Rb4LiSn8TeI2Cl17 (P1)
functional: HSEsol
volume: 31.8 Å³/atom

Na3W2O7 (P42/mnm)
functional: r2SCAN+rVV10
width of the clear window above the lowest plasmon: 2.10 eV
width of the hyperbolic range of photon energy: 0.75 eV
chroma C*: 13
lightness L*: 32
redness a*: 1
yellowness b*: -13

B4CN2 (Imma)
functional: r2SCAN
logarithmic mean energy of the phonons that couple: 78.2 meV
product of λ and the phonons' mean square energy in r2SCAN: 2411 meV²

Zr2S3Cl (R-3m)
functional: r2SCAN
spin polarisation of the current, negative for the minority spin: 0.00 %
lowest plasma frequency of any direction: 1.95 eV
highest plasma frequency of any direction: 2.75 eV
resistivity times mean free path: 26.7 10⁻¹⁶ Ω m²
resistivity times mean free path, along the best axis: 22.7 10⁻¹⁶ Ω m²
resistivity times mean free path, along the worst axis: 41.3 10⁻¹⁶ Ω m²

TlYS2 (R-3m), carriers: both
functional: a thermal average over PBEsol's bands (fitted to HSE06's, with spin-orbit coupling)
electrons' conductivity mass on HSE06's bands: 0.957 mₑ

PtHfS4 (P2/m)
functional: r2SCAN+rVV10
density: 6.72 g/cm³
energy above competing phases: 92 meV/atom
cohesive energy: 5.22 eV/atom

TlAgCd2Te4 (Pmn21), temperature: 300, bands: hse06, carriers: electrons, doping: 19
functional: strained cells' stresses (r2SCAN+rVV10)
longitudinal modulus, as AMSET was given it: 57 GPa

LiW2O4IBr4 (P-1)
functional: r2SCAN+rVV10
energy of formation: -1.52 eV/atom

Ba2HfTe2Se2(001) slab (Pbam)
functional: r2SCAN+rVV10
surface energy: 0.54 J/m2

Tl2SrTe2(111) slab (P4/nmm)
functional: r2SCAN+rVV10
surface energy: 0.32 J/m2

tetragonal PdBi2
functional: isotropic Eliashberg theory in PBEsol
superconducting temperature by isotropic Eliashberg theory: 2.8 K
experiment: superconducting temperature = 4.9 K (β, single crystal)

NaBi2SbO6(201) slab (Pa-3)
functional: r2SCAN+U
surface energy: 1.03 J/m2

CuBSe2 (Pna21)
functional: r2SCAN
energy of formation: -0.18 eV/atom

Ta2NiSe6 (P-3m1)
functional: r2SCAN+rVV10
bulk modulus: 43 GPa

Mo5Ru(01-11) slab (P-3m1)
functional: r2SCAN+rVV10
surface energy: 3.26 J/m2

Ca3HgTi4O12 (P42212)
functional: r2SCANh
static permittivity: 108.3

Y4Si3H4Br4F10 (P-1), (112) surface
functional: r2SCAN
remark: may be polar
surface energy: 0.36 J/m2

Pb4HfMo3O15 (P21)
functional: r2SCAN+U
density: 7.33 g/cm³
energy above competing phases: 108 meV/atom

Ca2BiNbO6(11-2) slab (P21/c)
functional: r2SCAN
surface energy: 0.74 J/m2

BaSrGe (Pnma)
functional: LAK
theoretical band gap: 0.27 eV

CdZn2MoN4 (Pmn21)
functional: r2SCAN
energy of formation: -0.26 eV/atom

Al2(CN2)3 (R-3c)
functional: HSE06
theoretical least direct gap: 4.21 eV

Cd2SeS (Pna21)
functional: r2SCAN+rVV10
bulk modulus: 58 GPa

ScSnP2(10-14) slab (R-3m)
functional: r2SCAN
surface energy: 0.52 J/m2